Calculated properties

[r²SCAN+D3(BJ)-ATM] CdHg5Se2Te4 (space group C2): formation energy referenced to the I-4m2 phases of Hg3SeTe2 and Cd3SeTe2 = -1.410 meV per atom